Computed values

A Ga atom (bonded to 4 O; 2.67 Å from the defect) at an O vacancy holding one H (charge +1; as H on metal; the missing O was bonded to 1 In and 2 Ga; nearest metals Ga at 1.7 Å, In at 2.2 Å, Ga at 2.8 Å, Ga at 3.0 Å and Ga at 3.3 Å) in a-InGaO (In:Ga = 1:5) was studied in DFT-r2SCAN (remark: such values missed their lab check; a learned potential made the glass; includes a lasting rearrangement of the glass), where its ⁷¹Ga quadrupole coupling constant (C_Q) equals 13.8 MHz and its asymmetry parameter η of the electric field gradient tensor equals 0.48.